{"compound": "tetragonal Hf1 Pd2 Ti2 Zr1", "space_group": "I4/mmm", "method": "PET-OMat-S (machine-learned potential)", "enthalpy of formation [eV per atom]": -0.46}
{"compound": "(110) tetragonal Al4 Nb1 Ru5 surface", "space_group": "P4/mmm", "system": "film thickness 4.3 Å", "method": "PBEsol", "electron work function [eV]": 4.71}
{"compound": "triclinic As3 O24 Sb5 Zn12", "space_group": "P1", "method": "SevenNet-0+D3(BJ) (machine-learned potential)", "volume per atom [Å³/atom]": 15.6}
{"compound": "trigonal Mo1 Se3 Te1 Zr1", "space_group": "P3m1", "system": "Sb substituting for Se (SbSe) (site 2 of 3), 1 out of 12", "method": "r2SCAN+rVV10", "electronic density of states near the Fermi level (within about 0.4 eV) [states/eV per atom]": 0.478}